Calculated properties

Within r2SCAN, barium metatantalate (space group Pmma) (remark: without LO-TO splitting) is found to have a top optical phonon of 879 cm⁻¹.
Within r2SCAN+rVV10, chromium disulfide (space group P3̄m1) is found to have a largest atomic moment of 2.43 μB, a magnetisation of 0.48 T, a size of the spin polarisation at Fermi level of 70 % and a lead of parallel spins over the best other order of 45 meV per magnetic atom.
Within r2SCAN, the (112̄2) surface of BiSiAsO₆ (space group P312) is found to have an ionization potential of 6.9 eV.
Within r2SCAN+rVV10, Si7C7H4 (space group Amm2) is found to have a density of 2.66 g/cm³, an energy above competing phases of 31 meV/atom and a cohesive energy of 5.65 eV/atom.